Task: estimate the ωB97X-D3(BJ) result for the product complex of the gas-phase ligand exchange Sb(N(CH3)2)3 + Si2H6 → SbH(N(CH3)2)2 + CH3N(CH3)SiH2SiH3 (calculated as a singlet).
Answer: Sb-N internuclear distance for the bond broken in going from reactants to products 2.85 Å, Sb–N Mayer BO (bond cleaved in the reaction) 0.10, Si-H internuclear distance for the bond broken in going from reactants to products 3.42 Å, Si–H Mayer BO (bond cleaved in the reaction) 0.00, Sb-H internuclear distance for the bond formed in going from reactants to products 1.70 Å and Sb-H Mayer bond order (bond formed by the reaction) 0.95

Task: estimate the GGA-PBEsol result for BAs (F4̄3m) (pulled along [111] under a steady isostatic pressure of 4 GPa, otherwise free to deform, stress and strain zeroed after pressurization).
Answer: Cauchy stress at 15% tensile strain 33.5 GPa, Cauchy stress at 16.6% tensile strain 33.9 GPa, Cauchy stress at 17.5% tensile strain 33.9 GPa, Cauchy stress at 18.8% tensile strain 33.1 GPa and Cauchy stress at 20% tensile strain 31.5 GPa

Task: estimate the LAK ΔSCF on r2SCAN geometries result for an O atom (neighbours Zn at 1.94 Å (which has 4 O), Zn at 1.98 Å (4 O), Zn at 2.00 Å (4 O), In at 2.16 Å (6 O)) in amorphous In-Zn-O with In:Zn = 1:2 (quenched sample no. 3, free of defects) (remark: not checked against measurements; a learned potential made the glass).
Answer: ΔEB(O 1s) with respect to the pristine-film O average 0.42 eV

Task: estimate the PW6B95-D3(BJ)//ωB97X-D3(BJ) result for NbH₂Cl₃ + H₂ → NbH₃Cl₂ + HCl (gas-phase protonolysis) (remark: the same calculation in ωB97M-V missed its lab check on transition metals' reaction enthalpies).
Answer: ΔH_rxn at 298 K 122.3 kJ mol⁻¹

Q: What does optB88-vdW//rev-vdW-DF2 give for the decomposition of surface-bound CH₃CH(CH₃)OH to surface-bound CH₃C(CH₃)OH and H on Ru(0001) with 11.8 coadsorbed F atoms per nm² (in-plane cell area 1.02 nm²) (remark: the same calculation in rev-vdW-DF2 missed its lab check on clean surfaces' barriers; the barrier may be too high, as the path starts above the reactants' lowest state; the barrier may be too low, as DFT didn't follow the whole path; any barrier to entering the layer is left out)?
A: The apparent activation energy relative to the gas-phase reactant is -0.28 eV.

Task: estimate the RPBE//rev-vdW-DF2 result for the reaction HfCl4(g) + 3/2 Si2H6(g) → HfSi(s) + 2 SiCl2(g) + 9/2 H2(g) (remark: this method missed its lab check, putting depositions too far uphill).
Answer: E_elec(products) − E_elec(reactants) 3.63 eV, reaction free energy at 200 °C with each gas at 1 bar 1.19 eV, reaction free energy at 300 °C with each gas at 1 bar 0.73 eV and reaction free energy at 400 °C with each gas at 1 bar 0.27 eV

Q: What does harmonic transition-state theory on optB88-vdW//rev-vdW-DF2 give for the reaction Rh(EtCp)(chd)* → Rh(cyclo[C(CHCH3)CHCHCHCH])(chd)* + H* on Rh(111) precovered with 1.3 (EtCp) per nm² (1.57 nm² cell, chd: 1,3-cyclohexadiene) (remark: the same calculation in rev-vdW-DF2 missed its lab check on clean surfaces' barriers; any barrier to entering the layer is left out; may be too fast, as any rise to the separated fragments isn't counted)?
A: The log₁₀ of the reaction probability per gas-surface collision at 300 °C, without blocking by the layer is 0.0.

Q: What does HSE give for the Ge-for-Al substitution at a threefold Al bonded to three N, close to the interface between Si₃N₄ and the polar faces of Al₀.₂₅Ga₀.₇₅N (interface 1: metal-face Al₀.₂₅Ga₀.₇₅N(0001)/Si₃N₄, 0.7 Å into Al₀.₂₅Ga₀.₇₅N) (remark: one site in one model; shallow levels aren't counted; the defect moves or rebonds away from this site)?
A: The preferred charge state in the p-type limit (Fermi level at the Al₀.₂₅Ga₀.₇₅N VBM) is 2 e and the charge state with the lowest formation energy for EF at the CBM of Al₀.₂₅Ga₀.₇₅N is 0.00 e.

Task: estimate the HSE06 on r2SCAN geometries result for an O atom (bonded to 4 In; 2.93 Å from the defect) at an O vacancy with one H 3.9 Å away (charge -1; as H on metal; the missing O was bonded to 1 In, 2 Ga and 1 Zn; the metals nearest to the vacant site are Ga at 1.8 Å, In at 2.0 Å, In at 2.2 Å, Zn at 2.5 Å and In at 3.2 Å) in amorphous indium gallium zinc oxide with an atomic ratio of In:Ga:Zn = 1:2:1 (remark: such values missed their lab check; a learned potential made the glass; the structure isn't a minimum in HSE06; metals trap two of the electrons, and in HSE06 such forms are almost never as stable as charge +1).
Answer: electric quadrupole coupling constant C_Q of the O-17 nucleus 2.58 MHz

Task: estimate the HISS + transition-state theory with a kT/h prefactor result for a regular Al-O bond near the interface of amorphous Al2O3 on monolayer WSe2 (1.8 Å into the amorphous Al2O3 from interface 1, total charge 0, reaction: among the atoms of Al-O + H2, a step that breaks Al-O and H-H and forms Al-H, Al-O and O-H) (remark: one path at one site in one model; a more direct path may be much lower; an end point may not be fully relaxed; the path dips below its end; not checked against measurements).
Answer: log10 of the ZPE-corrected reverse rate constant in s⁻¹ at 125 °C 2.2 and log10 of the ZPE-corrected reverse rate constant in s⁻¹ at 400 °C 6.8

Task: estimate the r2SCAN on r2SCAN+rVV10 geometries result for the adsorbed product of the step O-GeCl3* + Sb(SiMe3)3 → O-GeCl2(Sb(SiMe3)2)* + SiMe3Cl (earlier: GeCl4 binds at O-H and loses Cl as HCl) on α-cristobalite SiO2(101) with 4.9 single silanols per nm² (coverage 0.61 per nm²) (remark: the product may have lower forms).
Answer: vacuum level (VL) shift due to the adsorbate, referenced to the adsorbate-free surface -0.53 eV

Task: estimate the RPBE on rescaled r2SCAN geometries result for B trapped at a vacancy of Mo in Mo2C (Pbcn) (B next to 1 C and 4 Mo, including the vacancy's formation, B taken from B2H6 with release of H2, removed Mo referred to the pure element) (remark: not checked against measurements).
Answer: heat of solution without zero-point correction 2.46 eV and ZPE-corrected solution energy (ZPE from r2SCAN) 2.13 eV

Task: estimate the harmonic transition-state theory on rev-vdW-DF2 result for the reaction Co(acac)3* → Co(acac)2* + acac* on Si-terminated CoSi2(111) precovered with 6.1 H per nm² (1.49 nm² cell, acac: acetylacetonate) (remark: this method missed its lab check on clean surfaces' barriers; DFT didn't follow the whole path; may be too fast, as any rise to the separated fragments isn't counted).
Answer: base-10 logarithm of the forward reaction rate constant in s⁻¹ at 200 °C 4.4, base-10 logarithm of the forward reaction rate constant in s⁻¹ at 300 °C 6.1, base-10 logarithm of the forward reaction rate constant in s⁻¹ at 400 °C 7.4 and log₁₀ of the reaction probability per gas-surface collision at 300 °C, without blocking by the layer -9.2

Task: estimate the DD-r2SCAN + one-dimensional multiphonon theory with HSE06 coupling result for the (B(Si)–V(N)) defect complex in β-Si₃N₄ (3-fold Si-coordinated N site, mean distance 1.73 Å, total magnetic moment 0 μB for q = +2 and 1 μB for q = +1) (remark: one charge is never the lowest (negative U); such values missed their lab check badly, and real capture can be far faster).
Answer: direct multiphonon hole capture cross-section at room temperature, charge state +1 2.3e-20 cm²

Q: What does r2SCAN on HSE06 geometries give for Co on B's site in BN (F-43m) (charge 0, spin 1, about Cs symmetry, nucleus: Co with 4 N at 1.77 to 1.79 Å, part of the defect and with the most spin) (remark: not checked against measurements; the sign means little, as η is near 1)?
A: The ⁵⁹Co NQCC is -41.1 MHz.

Task: estimate the CCSD(T)//ωB97X-D3(BJ) result for gaseous CuCp(OH2) (name: aqua(cyclopentadienyl)copper) (remark: not checked against measurements; this method's vertical and adiabatic electronic energies are in an impossible order, so at least one is poor).
Answer: vertical electron affinity 0.28 eV and adiabatic EA with the anion optimized to a complex of weakly interacting fragments 0.20 eV

Task: estimate the DD-RSH-CAM result for Ir(Sc) in scandium aluminum nitride (ScAl₇N₈) (Cm) (atomically ordered alloy) (remark: a charge may not be stable; the carriers may be the host's own).
Answer: highest stable charge state 3 e

Q: What does r2SCAN+rVV10 give for the reaction O(surface) + Br2(g) → 2 Br(surface) + 1/2 O2(g) on initially bare rutile GeO2(110), after replacing 2.8 O per nm² by 2 Br each (1.07 nm² cell) (remark: not checked against measurements; sensitive to the slab's thickness)?
A: The mean ΔE_rxn from zero up to this coverage is 0.34 eV.

Q: What does r²SCAN give for a Zn atom (bonded to 4 O; 1.85 Å from the defect) at an O vacancy (charge +2; the missing O was bonded to 4 Zn; nearest metals Zn at 1.9 Å, Zn at 1.9 Å, Zn at 2.1 Å, Zn at 2.3 Å and Zn at 3.4 Å) in amorphous In-Zn-O with In:Zn = 1:5 (remark: such values missed their lab check; a learned potential made the glass; includes a lasting rearrangement of the glass)?
A: The ⁶⁷Zn NMR quadrupolar coupling parameter C_Q is 16.3 MHz and the EFG asymmetry parameter η is 0.69.

Q: What does LAK with a full core hole on r2SCAN geometries give for an O atom (of a hydroxyl; neighbours Ga at 1.90 Å (which has 5 O), Zn at 2.10 Å (4 O), Zn at 2.13 Å (4 O); H at 0.993 Å; 0.99 Å from the defect) at interstitial H (charge +1; as a hydroxyl; nearest metals Ga at 2.3 Å, Zn at 2.4 Å, Zn at 2.5 Å, Zn at 2.5 Å and Ga at 2.9 Å) in amorphous InGaZnO4 of low density (5.53 g/cm³) (1 eV broadening, energy scale calibrated to ZnO's measured peak) (remark: such values missed their lab check; a learned potential made the glass)?
A: The O K-edge absorption threshold (taken at a cross-section of 0.25 Mb) is 534.39 eV, the O K-edge XAS centroid (528–548 eV) is 539.47 eV and the O K-edge absorption peak energy (single peak) is 537.5 eV.

Q: What does PBEsol on HSE06 geometries give for Ag(Al) in alpha-Al₂O₃ (charge 0, spin 1, about C3 symmetry, nucleus: O with 3 Al at 1.82 to 1.95 Å and 1 Ag at 2.04 Å, 2.04 Å from the atom with the most spin, mean of 3 alike)?
A: The Fermi contact hyperfine coupling a_iso of ¹⁷O is -23.8 MHz, the uniaxial hyperfine constant b of the oxygen-17 nucleus (A∥ = a + 2b) is -15.2 MHz, the ¹⁷O CQ is -3.25 MHz and the Voronoi atomic spin population ρ is 0.177 electrons.

Q: What does r²SCAN give for a Zn atom (bonded to 4 O and 1 H; to 4 O without the defect; 1.95 Å from the defect) at an O vacancy with one H 2.6 Å away (charge -1; as H on metal; the missing O was bonded to 1 Ga and 2 Zn; the metals nearest to the vacant site are Zn at 1.4 Å, Zn at 1.5 Å, Zn at 1.8 Å, Ga at 2.5 Å and Zn at 2.9 Å) in amorphous Ga-Zn-O with Ga:Zn = 1:5 (remark: not checked against measurements; a learned potential made the glass; it may ionize in a larger cell; metals trap two of the electrons, and in HSE06 such forms are almost never as stable as charge +1; without the cell's charged background, about 0.2 eV higher per unit of positive charge; with the core hole its sign may differ)?
A: The initial-state Zn 1s binding energy relative to the average for zinc in the defect-free film is -0.10 eV and the initial-state contribution to the Zn 1s binding energy shift, referenced to the same atom with no defect present is 0.07 eV.

Task: estimate the HSE result for Be(Mg) in magnesium zinc selenide (MgZn₇Se₈) (F4̄3m) (atomically ordered alloy).
Answer: dNN(Be–Se) at q = 0 2.27 Å and beryllium displacement from the lattice site in the 0 charge state 0.01 Å

Task: estimate the r2SCAN on HSE06 geometries result for Ni(Ti) in anatase (TiO₂) (charge +2, spin 1, about C2 symmetry, nucleus: O with 1 Ni at 1.84 Å and 2 Ti at 2.16 to 2.37 Å, with the most spin, mean of 2 alike) (remark: a lower, rearranged state exists).
Answer: ¹⁷O CQ -11.3 MHz and Voronoi atomic spin population ρ 0.855 electrons

Task: estimate the RPBE//rev-vdW-DF2 result for the reaction Ti(CH3C(CH3)O)* → Ti* + CH3C(CH3)O* on Si/Ti-terminated Ti5Si3(0001).
Answer: ETS − EIS, with the adsorbed reactant as initial state 0.63 eV

Task: estimate the HSE06 on r2SCAN+rVV10 geometries result for polar o-HfO₂ co-doped on the cation sublattice with La (6.25%) and Ta (6.25%) ((001) film, 0% biaxial strain, Hf₂₈La₂Ta₂O₆₄ SQS cell, homogeneous polarization switching via Pbcm with O crossing the cation planes) (remark: not checked against measurements).
Answer: barrier height for polarization switching 182.7 meV per formula unit

Q: What does binary-encounter-Bethe (BEB) theory on G0W0 levels//ωB97X-D3(BJ) give for gaseous AlCl2(OH2) (name: aquadichloroaluminium) (remark: not checked against measurements)?
A: The total electron ionization cross section at 70 eV is 12.6 Å², the total electron ionization cross section at 100 eV is 11.9 Å², the total electron ionization cross section at 200 eV is 9.15 Å², the total electron ionization cross section at 500 eV is 5.23 Å² and the total electron ionization cross section at 1000 eV is 3.14 Å².

Task: estimate the r2SCAN molecular dynamics result for the recoil ejection of Hf from the surface of amorphous HfO₂ surface with 6.7 OH per square nanometre (kick along the outward normal to the Hf atom, which has 7 Hf-O bonds to the surface and lies 4.27 Å below the highest atom, 1.19 nm² cell at 0 K, one trajectory after a recoil of 27.55 eV, the departing fragment being the kicked atoms with any ligands that hung on them, less any that have broken away) (remark: a learned potential made the glass).
Answer: Δz of the departing fragment at 10.3 fs 0.55 Å, Δz of the departing fragment at 19.3 fs 1.02 Å, Δz of the departing fragment at 29.8 fs 1.53 Å, Δz of the departing fragment at 40.3 fs 2.01 Å, Δz of the departing fragment at 52.3 fs 2.52 Å and Δz of the departing fragment at 65.8 fs 3.06 Å

Task: estimate the PBEsol ΔSCF on r2SCAN+rVV10 geometries result for a C atom (in C2H6N; bonded to 3 H and N; one of 2 alike) of reacted Sn(NMe2)4 (split into C6H18FN3Sn (with F from the slab, with no bond to the surface) and C2H6N (on Si)) on Si(100)-(2×1), with one F on each dimer atom (coverage 0.85 per nm²) (remark: its lab check passed, but had no case like this; other products may be lower).
Answer: EB(C 1s) (adsorbate-free surface E_vac = 0, calibrated to one experimental line) 291.07 eV

Task: estimate the G0W0@ωB97X-D3(BJ)//ωB97X-D3(BJ) result for gaseous Si(SiH3)F3 (name: trifluoro(silyl)silane) (remark: not checked against measurements).
Answer: binding energy of occupied level 9, counted from the highest, with levels of like energy grouped 20.3 eV, binding energy of occupied level 10, counted from the highest, with levels of like energy grouped 37.7 eV and binding energy of occupied level 11, counted from the highest, with levels of like energy grouped 38.4 eV

Task: estimate the optB88-vdW//rev-vdW-DF2 result for the reaction Ni(CH2CHCH2)* → Ni* + CH2CHCH2* on Ni/Si-terminated NiSi(010) (axes b < a < c) (remark: this method puts whole depositions too far uphill).
Answer: energy of reaction with all species adsorbed separately 0.00 eV

Q: What does LAK on r2SCAN geometries give for an O atom (bonded to 3 In and 1 Zn; 3.12 Å from the defect) at an O vacancy holding one H (charge +1; as H on metal; the missing O was bonded to 4 In; nearest metals In at 2.0 Å, In at 2.4 Å, In at 2.5 Å, In at 2.7 Å and Zn at 3.1 Å) in amorphous In-Zn-O with In:Zn = 5:1 (remark: such values missed their lab check; a learned potential made the glass)?
A: The electric quadrupole coupling constant C_Q of the O-17 nucleus is 3.35 MHz.